{"compound": "SbTe2", "space_group": "P-3m1", "method": "r2SCAN+D4", "formation energy per atom [eV atom⁻¹]": -0.04}
{"compound": "Mn2Pd5Sn", "space_group": "Pbam, no. 55", "system": "(100) surface", "method": "r2SCAN+rVV10", "work function Φ [eV]": 4.37}
{"compound": "Pt2S3", "space_group": "R-3m, no. 166", "method": "r2SCAN+rVV10", "formation energy per atom [eV atom⁻¹]": -0.41}
{"compound": "MgCd2Se3", "space_group": "Imm2", "method": "Boltzmann equation in r2SCAN+rVV10", "relative coherence contribution to the lattice thermal conductivity at 300 K (BTE, r2SCAN) [%]": 1.63, "highest-to-lowest directional ratio of lattice thermal conductivity κl at 300 K obtained by solving the BTE with r2SCAN force constants": 1.35, "minimum principal component of κph(300 K) from the BTE at the r²SCAN level [W/(m K)]": 4.18, "r2SCAN Boltzmann-equation mean phonon linewidth relative to frequency at 300 K [%]": 1.76, "direction-averaged lattice thermal conductivity κL at 300 K from dispersion-corrected r2SCAN [W/(m K)]": 4.94}
{"compound": "InTeS", "space_group": "P2_1/c, no. 14", "system": "(010) surface", "method": "r2SCAN+rVV10", "E_surf [J m⁻²]": 0.43}
{"compound": "GeSe2", "space_group": "R-3m, no. 166", "expt.": "GeSe2 (P21/c): band gap = 2.5 eV (crystalline)", "method": "hybrid DFT (HSE06)", "computed smallest direct band-gap energy Eg,dir [eV]": 0.81}
{"compound": "BiInS3", "space_group": "Pnma, no. 62", "system": "temperature: 600, bands: hse06, carriers: electrons, doping: 19", "method": "phonons at Γ and the response to a field (r2SCAN+rVV10)", "total (electronic + ionic) dielectric constant passed to AMSET": 28.1, "effective polar phonon energy [meV]": 27}
{"compound": "NaCaTiTaO6", "space_group": "Pc, no. 7", "method": "HSE06, on the structure from r2SCANh", "ε∞ (HSE06)": 4.68}
{"compound": "ordered Mg0.5Hg0.5SnP2", "space_group": "I-4, no. 82", "system": "temperature: 300, mass of: Hg, mass: 24.3", "method": "Boltzmann equation in r2SCAN+rVV10, with Hg's mass set to 24.3", "coherence fraction κC/(κP + κC) at 300 K from r2SCAN BTE calculations with one element's mass modified [%]": 1.06, "four-phonon contribution to the total scattering rate of heat-carrying phonons at 300 K with one element's mass modified (BTE, r2SCAN) [%]": 16.4, "Λ50 at 300 K (phonon BTE, r2SCAN, mass of one element changed) [nm]": 194.0, "κph,a (300 K, r2SCAN BTE, modified mass for one atomic species) [W/(m K)]": 11.10, "b-axis lattice thermal conductivity at 300 K (BTE, r2SCAN) with the atomic mass of one element changed [W/(m K)]": 11.10, "c-axis lattice thermal conductivity at 300 K from the Boltzmann transport equation in r2SCAN with the atomic mass of one element altered [W/(m K)]": 11.33}
{"compound": "Ba2Rh2Sn", "space_group": "Immm, no. 71", "system": "(001) surface", "method": "r2SCAN+rVV10", "E_surf [J m⁻²]": 0.61}
{"compound": "NiTe2O5", "space_group": "Pnma", "method": "r2SCAN+U", "shear modulus of elasticity [GPa]": 27, "modulus of elasticity [GPa]": 70}
{"compound": "PaTaO5", "space_group": "C2/c, no. 15", "method": "DFT (r2SCAN)", "shear modulus of elasticity [GPa]": 92, "modulus of elasticity [GPa]": 241}
{"compound": "W3Mo4", "space_group": "I4/mmm, no. 139", "method": "DFT (r2SCAN)", "bulk resistivity at room temperature [μΩ-cm]": 6.5}
{"compound": "CaDy4Zn5", "space_group": "P4/mmm", "method": "isotropic Eliashberg theory in r2SCAN", "superconducting transition temperature from isotropic Eliashberg theory [K]": 1.7}
{"compound": "MgZn3Se4", "space_group": "I-42m", "method": "DFT (r2SCAN)", "high-frequency dielectric constant ε∞ (r2SCAN)": 5.76}
{"compound": "BaSrNiWO6", "space_group": "F-43m, no. 216", "system": "temperature: 300, mass of: Sr, mass: 137.3", "method": "Boltzmann equation in r2SCAN+U, with Sr's mass set to 137.3", "remark": "without scattering by spins", "r2SCAN+U Boltzmann-transport lattice thermal conductivity κ_lat at 300 K, averaged over x, y and z, with the mass of one element artificially changed [W/(m K)]": 1.95, "lattice thermal conductivity along the most conductive direction at 300 K from the Boltzmann transport equation (r2SCAN+U, atomic mass of one element changed) [W/(m K)]": 1.95, "smallest principal value of the lattice thermal conductivity tensor at 300 K from the Boltzmann transport equation with r²SCAN+U and a modified mass for one element [W/(m K)]": 1.95, "κL,max/κL,min at 300 K with the mass of one element modified (r²SCAN+U, BTE)": 1.00, "directionally averaged lattice thermal conductivity of the isotopically pure crystal at 300 K from the Boltzmann transport equation using r²SCAN+U, with an altered atomic mass for one element [W/(m K)]": 1.96, "κ_lat(300 K) along the a axis from the BTE with r2SCAN+U force constants and mass substitution on one element [W/(m K)]": 1.95}
{"compound": "Au2TiAl", "space_group": "Fm-3m", "method": "DFT (r2SCAN)", "formation energy per atom [eV atom⁻¹]": -0.46}
{"compound": "TbFe2Ge2", "space_group": "I4/mmm, no. 139", "system": "(105) surface", "method": "DFT (r2SCAN)", "E_surf [J m⁻²]": 1.46}
{"compound": "α-CsCl", "space_group": "Pm-3m, no. 221", "method": "PBE0", "magnetization M [μB per atom]": 0.00}
{"compound": "SrGaGeH", "space_group": "P3m1", "method": "HSE06 with spin-orbit coupling where it matters, at 300 K", "n-type DOS effective mass md* at the HSE06 level [m₀]": 1.10}
{"compound": "Sr4V4O11", "space_group": "C2/m, no. 12", "method": "DFT (r2SCAN)", "shear modulus of elasticity [GPa]": 54, "modulus of elasticity [GPa]": 142}
{"compound": "Zr2CuSb3", "space_group": "P-4m2, no. 115", "method": "DFT (PBEsol)", "magnetization M [μB per atom]": 0.00}
{"compound": "Ca5Ag3", "space_group": "I4/mcm, no. 140", "system": "(001) surface", "method": "DFT (r2SCAN)", "E_surf [J m⁻²]": 0.56}
{"compound": "Sc6CoTe2", "space_group": "P-62m, no. 189", "method": "DFT (r2SCAN)", "theoretical density [g/cc]": 4.96, "energy relative to competing phases [meV per atom]": -8, "cohesive energy per atom [eV atom⁻¹]": 4.41, "electronic density of states at the Fermi level N(EF) [per eV per atom]": 0.68}